Calculated properties

Compound, Space group, Theory, net magnetisation with non-collinear spins allowed [μB per formula unit]
NaMn2Ge2, #139, "r2SCAN, by a search for non-collinear orders", 0.00